First-principles data

BEEF-vdW run on tetragonal LuCu2O4 (I41/a, No. 88), Hg-on-Cu substitution (Hg_Cu), 1/8 substitution (remark: doubtful: it includes the strain energy of another functional's geometry) finished: substitutional energy = 1.8 eV
GW (G₀W₀@PBEsol) run on rhombohedral PbBrI (R-3m, No. 166) finished: computed maximum bandgap in the neighbourhood of the Fermi energy = 2.863 eV, computed HOMO-LUMO energy gap ΔE_HL = 2.863 eV
HSE06 hybrid DFT run on hexagonal Ti3SiGe2 (P63/mmc, No. 194), Mn-on-Ti substitution (Mn_Ti) (next to 6 Ge), 1/18 substitution finished: substitutional energy = 2.0 eV
r2SCAN meta-GGA run on tetragonal CoSn4 (I41/acd, No. 142) finished: unit cell dimension a = 6.157 Å, c-axis lattice parameter = 23.73 Å, density = 7.882 g/cm3, mean distance to the closest neighbouring atom = 2.663 Å, minimum distance between any two atoms = 2.663 Å
r2SCAN meta-GGA run on hexagonal Co3Pd2 (P-6m2, No. 187), Fe-on-Co substitution (Fe_Co) (site 1 of 4), Fe doping level: 5.56% finished: N(E) within ~0.4 eV of E_F = 0.858 states/eV per atom, spin polarisation in the vicinity of the Fermi level = -69.61 %, cell spin magnetic moment = 39.79 μ_B, maximum atom-resolved spin moment = 3.228 μ_B
HSE06 hybrid DFT run on monoclinic TiAu4 (C2/m, No. 12), Ga-on-Au substitution (Ga_Au), 1/24 substitution finished: substitutional energy = 0.7 eV
HSE06 hybrid DFT run on hexagonal MnAl2Si (P63/mmc, No. 194), Zn-on-Al substitution (Zn_Al), 1/16 substitution finished: substitutional energy = 0.7 eV
r2SCAN+rVV10 run on ZrTiCu (P4/nmm) finished: N(E) within ~0.2 eV of E_F = 0.614 states/eV per atom